First-principles data

With DD-PBE0 on HSE06 geometries, we obtain for Ga on Zr's site next to a vacancy of O in monoclinic ZrO2 in P21/c (charge -2, spin 1/2, on the O site with 3 Zr at a mean 2.09 Å, about C1 symmetry, nucleus: Zr with 7 O at 2.05 to 2.28 Å, 3.38 Å from the atom with the most spin) (remark: hardly checked against measurements for such a metal; much of the isotropic part may be the PAW potential's error; the isotropic part is numerically unsure by about 3 MHz; the orbital term is left out, and may be large; the isotropic part lacks core polarization) a ⁹¹Zr Fermi contact term A_iso of 8.91 MHz.

Calculations on an O atom (bonded to 3 Ga at 1.83 to 1.89 Å) in amorphous Ga2O3 (defect-free, quenched sample 8) with LAK on r²SCAN geometries (remark: such values missed their lab check; a learned potential made the glass) yield a ¹⁷O C_Q of 4.21 MHz.

With rev-vdW-DF2, we obtain for the CH3N(CH)CHCH adsorbate on the Co/Si-terminated CoSi2(110) facet (remark: this method missed its lab check) a formation energy relative to CH4(g), NH3(g) and H2(g) of 3.82 eV.

Calculations on an O atom (in C6H5CoO; bonded to C) of the adsorbed product of the step CoCp(CO)2 → Co(C5H5)(CO)* + CO* on bare Pt(111) (coverage 0.94 per nm²) with RPBE ΔSCF on r²SCAN+rVV10 geometries (remark: its lab check passed, but had no case like this; not fully relaxed in its magnetic state; the product may have lower forms) yield an O 1s core-level binding energy relative to E_F (calibrated against one experimental peak) of 531.06 eV.